compound, symmetry, system, functional, result
Th2CeO6, Immm, -, DFT-PBEsol, a-axis lattice constant 3.897 Å; unit-cell parameter b 5.506 Å; cell parameter along the c axis 11.67 Å
WMoSe4, P-6m2, "Te substituting for Se (next to 3 Mo), 1 in 16", PBE+D3(BJ), a-axis lattice constant 3.291 Å; cell parameter along the c axis 12.86 Å; average nearest-neighbor distance at the 3-coordinate dopant site 2.696 Å; relative change in mean atomic volume 1.571 %